Computed values

Calculations on the neutral Si vacancy (V(Si)) (site 1 of 2) in kyanite (Al2SiO5) (simulation box of 32 atoms) with PBE+D3 yield a net spin moment of the cell of 4 μB and a largest spin moment on one atom of 0.716 μB.

Calculations on GeSn2SiO8 (space group Pmmm) with DFT-PBE yield a mean distance from Sn to its 6 nearest neighbours of 2.066 Å.

With DFT-PBE, we obtain for CrB-type ZrSi (010) (14.8 Å thin film) a density of states within about 0.2 eV of the Fermi level of 0.704 states/eV per atom.

With DFT-PBEsol, we obtain for the neutral Ti self-interstitial (Ti(i)) in BaTiO3 (space group C2221) (relative to the pure elements, supercell of 30 atoms) (remark: doubtful) a defect formation energy of 3.14 eV.

With DFT-PBE, we obtain for Co2HfSi2 (100) (space group I4/mmm) (7.4 Å thin film) a density of states within about 0.2 eV of the Fermi level of 1.003 states/eV per atom.

Calculations on the neutral Sb vacancy (V(Sb)) in ScGe2SbTe5 (space group P3m1) (relative to the pure elements, supercell of 36 atoms) with PET-OMat-S (machine-learned potential) (remark: doubtful: it includes the strain energy of another functional's geometry) yield a defect formation energy of 0.52 eV.

With PET-OMAD-S (machine-learned potential), we obtain for Nb2CN (11-20) (space group P-6m2) (4.5 Å thin film) a surface energy of 2.75 J/m2.

With GW (G0W0@PBE), we obtain for ordered Al0.5In0.5N (space group P-4m2) a calculated band gap of 1.98 eV. Experiment gives Al0.5In0.5N (alloy, wurtzite, P63mc) an optical gap of 2.56 eV (film, sputtered on sapphire, degenerate n-type 10^20-10^21 cm-3, Burstein-Moss shifted).

Calculations on the neutral Sn vacancy (V(Sn)) in SrSnO3 (space group Imma) (simulation box of 30 atoms) with DFT-PBEsol yield a mean outward shift of the defect site's first shell of neighbours of 0.064 Å and a largest shift of a host atom of 0.293 Å.

With PET-OMat-S (machine-learned potential), we obtain for a neutral N vacancy (site 1 of 8) in GeSi2N4 (space group Pm) (28-atom cell, from the pure elements) a defect formation energy of 3.62 eV.

With rev-vdW-DF2, we obtain for CoNiSi4 (11-20) (space group R-3m) (5.7 Å thin film) a density of states within about 0.2 eV of the Fermi level of 0.574 states/eV per atom.

Calculations on a (11-20)-oriented film of CaPbTe2 (~9 Å slab cut parallel to {110} of the cubic parent structure, with S occupying the outermost Te sites) with DFT (LDA) yield an ionization energy of 4.66 eV.